First-principles data

[r2SCAN+U] MgNiFe4O8 [R3m]: mean Bader basin volume V_Bader of Mg = 5.2 Å³, mean Bader basin volume V_Bader of Ni = 8.6 Å³, mean Bader basin volume V_Bader of Fe = 8.0 Å³, mean Bader basin volume V_Bader of O = 12.9 Å³
[HSE06] Rb2MoI2Cl4 [I4/mmm]: theoretical energy band gap = 1.36 eV
[r2SCAN] Li3LaBi2S6 [C2/m]: mean Bader effective charge QB of Li = 0.91 e, mean Bader effective charge QB of La = 1.91 e, mean Bader effective charge QB of Bi = 1.36 e, mean Bader effective charge QB of S = -1.23 e
[r2SCAN] RbC2N3 [P2_1/c]: mean Bader effective charge QB of Rb = 0.88 e, mean Bader effective charge QB of C = 1.66 e, mean Bader effective charge QB of N = -1.40 e